Cu16Rh4Ta3Ti in P-43m, cubic, under 2 GPa pressure by BEEF-vdW → electronic density of states near the Fermi level (within about 0.4 eV) 0.468 states/eV per atom
Fe5Co4Si3 in Imm2 by r²SCAN → electronic density of states near the Fermi level (within about 0.4 eV) 0.349 states/eV per atom, spin polarization near the Fermi level 19.83 %, maximum local spin moment 2.926 μ_B
Ba2CuNi3P8 in P-4m2, tetragonal, -3.6% uniaxial deformation along [110] by AM05 → electronic density of states near the Fermi level (within about 0.4 eV) 0.324 states/eV per atom
Y2FeCoGe4 in P1 by HSE06 → electronic density of states near the Fermi level (within about 0.4 eV) 0.346 states/eV per atom